Simulation summary

Compound & Symmetry & Method & Lowest zone-center optical phonon frequency (negative if imaginary) [cm^-1] \\
\hline
BaAgPb$_6$ & P4/mmm & PBEsol & 21.60 \\